Crystal & Space group & Case & Theory & Remark & Specific surface energy [J/m2] \\
\hline
RuHfGe & P-62m & (10-10)-oriented surface, top layer Hf, then Ge & r2SCAN & - & 2.48 \\
quaternary Heusler CrFeCoGa & F-43m & (110) surface, ending in CrFeCoGa over CrFeCoGa & r2SCAN & - & 2.10 \\
Y11Ni4In9 & Cmmm & (100) surface, ending in half a plane of Y over Y & r2SCAN & - & 1.25 \\
Y3GaS & Cmcm & (130) surface, ending in YGa over 2 Y & r2SCAN+rVV10 & - & 1.07 \\
W$_{2}$NdKO$_{8}$ & C2/m & (11-1)-oriented surface, top layer O, then O, O and WO$_{2}$ & r2SCAN & - & 0.70 \\
TiCa$_{2}$O$_{4}$ & Pnma & (100)-oriented surface, top layer Ca, then 2 O & r2SCAN & - & 0.92 \\
Zr$_{5}$C$_{3}$N$_{2}$ & R-3m & (10-110)-oriented surface, top layer Zr$_{5}$C$_{3}$N$_{2}$, then Zr$_{5}$C$_{3}$N$_{2}$ & r2SCAN & - & 1.63 \\
Pd$_{8}$Co & I4/mmm & (100)-oriented surface, top layer 3 Pd, then CoPd$_{2}$ & r2SCAN & - & 1.84 \\
gamma-Ge$_{3}$N$_{4}$ & - & (110)-oriented surface, top layer a half-occupied layer of N, then a half-occupied layer of Ge, a half-occupied layer of N and Ge$_{2}$N$_{2}$ & r2SCAN & - & 2.54 \\
Ba2SiP2 & P21/c & (010) surface, ending in Ba over Ba and 2 P & r2SCAN+rVV10 & - & 0.81 \\
Al$_{2}$SrSiO$_{3}$N$_{2}$ & P2$_{1}$2$_{1}$2$_{1}$ & (011)-oriented surface, top layer O, then SrO & r2SCAN & - & 2.02 \\
Ir$_{3}$Fe & I4/mmm & (112)-oriented surface, top layer Ir3Fe, then Ir3Fe & r2SCAN & - & 2.38 \\
ordered Mg$_{0.2}$Zn$_{0.8}$Se & P3m1 & (11-20)-oriented surface, top layer MgZn$_{4}$Se$_{5}$, then MgZn$_{4}$Se$_{5}$ & r2SCAN & - & 0.38 \\
GeNb3O6 & P63/mcm & (0001) surface, ending in half a plane of Ge over 3 O & r2SCAN & - & 0.08 \\
ScSe5 & Cmcm & (001) surface, ending in Se over Se and ScSe & r2SCAN+rVV10 & - & 0.50 \\
Mo$_{6}$CdS$_{8}$ & R-3 & (10-11)-oriented surface, top layer a half-occupied layer of Cd, then S & r2SCAN & - & 0.48 \\
AgPt$_{5}$Si & P4/mmm & (101)-oriented surface, top layer a half-occupied layer of Pt, then Pt and Pt & r2SCAN & - & 1.71 \\
Ru$_{2}$YSi$_{2}$ & I4/mmm & (103)-oriented surface, top layer Ru, then Si & r2SCAN & - & 1.83 \\
CdMg$_{2}$TeSe$_{2}$ & Cmc2$_{1}$ & (310)-oriented surface, top layer MgCdTeSe, then MgSe & r2SCAN+rVV10 & - & 0.48 \\
NbNaS$_{2}$ & P6$_{3}$/mmc & (0001)-oriented surface, top layer a half-occupied layer of Na, then S & r2SCAN & The ionisation energy lies outside the usual range, so it may be wrong & 0.78 \\
RuNa$_{2}$O$_{3}$ & C2/c & (010)-oriented surface, top layer a half-occupied layer of Na$_{2}$Ru$_{2}$, then 2 O & r2SCAN & - & 1.31 \\
Ga$_{4}$Ti$_{2}$Sc & I4/mmm & (101)-oriented surface, top layer 2 Ga, then Ti & r2SCAN & - & 1.46 \\
Cr$_{2}$Cs$_{3}$Cl$_{9}$ & P6$_{3}$/mmc & (0001)-oriented surface, top layer Cs, then 3 Cl & r2SCAN+U+rVV10 & - & 0.19 \\
InPtRhTi & I-4m2 & (001)-oriented surface, top layer a half-occupied layer of RhPt, then TiIn & r2SCAN & - & 1.89 \\